DFT results

| Crystal | Case | Theory | Remark | Isotropic HFCC of ²⁹Si [MHz] | Axial component b of the ²⁹Si hyperfine tensor (A∥ = a + 2b) [MHz] |
|---|---|---|---|---|---|
| 4H-SiC | defect pair of the C self-interstitial and C on the Si site, 4H polytype, charge +1, spin 1/2, on the quasi-cubic site of Si, about Cs symmetry, nucleus: Si with 4 C at 1.86 to 1.89 Å, 2.6 Å from the atom with the most spin, mean of 2 alike | r2SCAN on HSE06 geometries | the isotropic part lacks core polarization | -55.7 | -2.95 |
| diamond cubic Si | defect pair of substitutional S and substitutional N, charge 0, spin 1/2, about C3v symmetry, nucleus: Si with 4 Si at 2.35 to 2.36 Å, 3.84 Å from the atom with the most spin, mean of 3 alike | HSE06 hybrid DFT | the cell is far too small for this state; sensitive to the k-mesh; the isotropic part lacks core polarization | -12.6 | -0.51 |